PET-MAD-S 1.6 (machine-learned potential) predicts that LiNaGeF₆ (P312) has an elastic constant C44 of 22.79 GPa, a Poisson's ratio (Hill average) of 0.254, a longitudinal speed of sound in a polycrystal of 4.550 km/s, a transverse speed of sound in a polycrystal of 2.615 km/s and an elastic Debye temperature of 379.6 K.

GGA-PBEsol predicts that In3GaAlN5 (R3m) has an elastic constant C44 of 52.70 GPa, a Poisson's ratio (Hill average) of 0.315, a Vickers hardness (empirical estimate) of 9.737 GPa, a longitudinal speed of sound in a polycrystal of 6.190 km/s, a transverse speed of sound in a polycrystal of 3.218 km/s and an elastic Debye temperature of 448.8 K.

PET-MAD-S 1.6 (machine-learned potential) gives MgSnCl₆ (R3̄) an elastic constant C44 of 27.48 GPa, a Poisson's ratio (Hill average) of 0.205, a longitudinal speed of sound in a polycrystal of 4.431 km/s, a transverse speed of sound in a polycrystal of 2.698 km/s and an elastic Debye temperature of 309.5 K.

PET-MAD-S 1.6 (machine-learned potential) gives AgCd2AlSe4 (I-42m) an elastic constant C44 of 23.16 GPa, a Poisson's ratio (Hill average) of 0.355, a longitudinal speed of sound in a polycrystal of 3.728 km/s, a transverse speed of sound in a polycrystal of 1.769 km/s and an elastic Debye temperature of 198.4 K.

LDA gives half-Heusler TiNiGe an elastic constant C44 of 105.3 GPa, a Poisson's ratio (Hill average) of 0.267, a longitudinal speed of sound in a polycrystal of 6.575 km/s, a transverse speed of sound in a polycrystal of 3.705 km/s and an elastic Debye temperature of 507.3 K.

PET-OMat-S (machine-learned potential) gives AuRh3 (P-6m2) an elastic constant C44 of 37.84 GPa, a Poisson's ratio (Hill average) of 0.356, a longitudinal speed of sound in a polycrystal of 4.492 km/s, a transverse speed of sound in a polycrystal of 2.124 km/s and an elastic Debye temperature of 287.7 K.

MACE-MPA-0 (machine-learned potential) predicts that SrGaTlS₄ (P4/nbm) has an elastic constant C44 of 12.29 GPa, a Poisson's ratio (Hill average) of 0.274, a longitudinal speed of sound in a polycrystal of 3.389 km/s, a transverse speed of sound in a polycrystal of 1.891 km/s and an elastic Debye temperature of 211.6 K.

PET-OMat-S (machine-learned potential) gives Ta₂NbC₃ (P4/nmm) an elastic constant C44 of 133.6 GPa, a Poisson's ratio (Hill average) of 0.264, a longitudinal speed of sound in a polycrystal of 6.671 km/s, a transverse speed of sound in a polycrystal of 3.778 km/s and an elastic Debye temperature of 557.5 K.

PET-OMat-S (machine-learned potential) predicts that CdMoN₂ (P6₃mc) has an elastic constant C44 of 44.82 GPa, a Poisson's ratio (Hill average) of 0.308, a longitudinal speed of sound in a polycrystal of 5.776 km/s, a transverse speed of sound in a polycrystal of 3.040 km/s and an elastic Debye temperature of 440.0 K.

PET-MAD-S 1.6 (machine-learned potential) gives NaCdAs (P6̄m2) an elastic constant C44 of 0.82 GPa and a Poisson's ratio (Hill average) of 0.396.

MACE-MPA-0 (machine-learned potential) gives Al₄SnSb (P4/mmm) an elastic constant C44 of 8.44 GPa and a Poisson's ratio (Hill average) of 0.416.

MACE-MPA-0 (machine-learned potential) predicts that K2NaAuO (P4/mmm) has an elastic constant C44 of 15.25 GPa, a Poisson's ratio (Hill average) of 0.253, a longitudinal speed of sound in a polycrystal of 3.314 km/s, a transverse speed of sound in a polycrystal of 1.907 km/s and an elastic Debye temperature of 211.5 K.